Computed values

Crystal, Space group, Case, Method, Result
ordered Hf0.5Ti0.5Mn2, #216, "neutral hafnium-on-titanium antisite (HfTi), 24-atom cell, from the pure elements", PET-OMat-S (machine-learned potential), E_f 0.05 eV
ordered AlP0.5As0.5, #146, -, HISS, calculated largest spacing between adjacent energy levels near the Fermi level 1.810 eV; calculated energy gap between occupied and unoccupied states 1.810 eV
IrAsTe, P21/c, -, r²SCAN, V/N 20.7 Å3/atom
SrPtCuAs2 (100), #129, 4.3 Å film, GGA-PBEsol, E_surf 0.81 J/m^2
Cu3Au-type TiPt3, -, "beryllium incorporated on the platinum sublattice (BePt), 1 in 24", PET-MAD-S 1.6 (machine-learned potential), substitutional energy 0.75 eV
YbPd3Pt2, Cmmm, -, SevenNet-0 (machine-learned potential), Debye temperature from elastic wave velocities 241.0 K
HfAgCuIn (110), #216, 11.5 Å film, r²SCAN, E_surf 1.32 J/m^2
Au, R-3m, "(0001) surface, 4.8 Å film", GGA-PBEsol, mean density of states in a window of roughly ±0.2 eV centred on EF 0.310 states/eV per atom